Na2ScInO4 (P2/m, #10) by r²SCAN => valence-band separation Ev1 − Ev2 0.12 eV
Ag3Br2Cl3 (Cm, #8) by r2SCAN+rVV10 => valence-band separation Ev1 − Ev2 0.01 eV
Li3GaRh2O6 (C2/m) by r²SCAN => valence-band separation Ev1 − Ev2 0.02 eV
NaIn3S5 (Pbam, #55) by r²SCAN => valence-band separation Ev1 − Ev2 0.00 eV
Mg2SiO4 (I-42d, #122) by r²SCAN => valence-band separation Ev1 − Ev2 0.00 eV
PbGeTe2 (R-3m) by r2SCAN+rVV10 => valence-band separation Ev1 − Ev2 1.10 eV
C4H3KO4 (Pbcm, #57) by r2SCAN+rVV10 => valence-band separation Ev1 − Ev2 0.00 eV
Ra3SrCa2Mo2O12 (P-4m2) by r²SCAN => valence-band separation Ev1 − Ev2 0.00 eV